## O6 Ta1 Ti2(0 0 1) (P4₂/mnm, no. 136), 8.9 Å film
BLYP results
CBM depth below vacuum: 3.1 eV

## MgPbSSe (P-6m2), (11-20) surface, 6.0 Å film
r2SCAN meta-GGA results
CBM depth below vacuum: 4.2 eV

## Ge1 O8 Sr1 V2(1 0 0) (C2/m, no. 12), 12.6 Å film
r2SCAN meta-GGA results
CBM depth below vacuum: 5.4 eV

## YAgS2 (P3m1), (11-20) surface, 4.0 Å film
r2SCAN meta-GGA results
CBM depth below vacuum: 3.1 eV

## Br4 Cs2 I2 Sn1(1 0 1) (I4/mmm, no. 139), 12.8 Å film
r²SCAN+rVV10 results
CBM depth below vacuum: 4.8 eV

## Mg3 Se1 Te2(0 1 0) (Cc, no. 9), 20.0 Å film
BLYP results
CBM depth below vacuum: 3.1 eV

## Si2GeSn (Ama2), (100) surface, 8.0 Å film, hydrogen-capped
sX-LDA results
CBM depth below vacuum: 3.6 eV

## ordered CdS₀.₂Se₀.₄Te₀.₄(0 1 0) (Cm, no. 8), 4.4 Å film
mBEEF results
CBM depth below vacuum: 3.7 eV

## SrCa2O3 (P-3m1), (10-10) surface, 9.0 Å film
HLE17 results
CBM depth below vacuum: 2.5 eV

## InGa3Se3S, neutral Ga-on-In antisite in a sheet, 32-atom cell
DFT (PBEsol) results
CBM depth below vacuum: 4.0 eV

## thallium(I) astatide(0 0 1) (Fm-3m, no. 225), 14.0 Å film
HLE17 results
CBM depth below vacuum: 3.3 eV

## F5 Na1 O1 Rb2 Zr1(1 0 0) (I4mm, no. 107), 6.1 Å film
r2SCAN meta-GGA results
CBM depth below vacuum: 1.3 eV